Computed values

amorphous InGaZnO4 generated with a cooling rate of 3 K/ps, In atom (bonded to 6 O at 2.06 to 2.23 Å), defect-free quenched configuration #2 | HSE06 on r²SCAN geometries (remark: such values missed their lab check, which had only other elements; a learned potential made the glass; the sign means little, as η is near 1) | C_Q (e²qQ/h) of ¹¹⁵In: -178 MHz